DFT results

* α-quartz SiO2(0001) with 9.7 geminal silanols per nm², etch step (*O)2SiF(OH) + HCl(g) → (*O)SiClF(OH) + *OH (HCl breaking the Si-O back bond), 1.44 nm² cell: r2SCAN+rVV10 (remark: the saddle covers only part of the step) Bader atomic charge of the reacting oxygen atom in the transition-state structure -1.53 e, Bader atomic charge of the reacting silicon atom in the transition-state structure 3.30 e, Bader atomic charge of the reacting chlorine atom in the transition-state structure -0.77 e, Bader atomic charge of the reacting hydrogen atom in the transition-state structure 0.65 e